DFT results

| Formula | Space group | Case | Theory | Remark | Result |
|---|---|---|---|---|---|
| (001) V11Mo surface | Immm | 12.6 Å thick film | vdW-DF3-opt2 | doubtful: it includes the strain energy of another functional's geometry | γ_surf 2.81 J/m2 |
| (010) Sn5Se4 surface | P2_1/c | 5.7 Å thick film | HSE06 | - | computed bandgap 0.00 eV |
| (100) Tl2TiO3 surface | Pnma | 6.3 Å thick film | r2SCAN | - | conduction band minimum below the vacuum level 2.28 eV |
| (11-20) AuGa surface | P6_3/mmc | 7.7 Å thick film | PBEsol | - | γ_surf 0.93 J/m2 |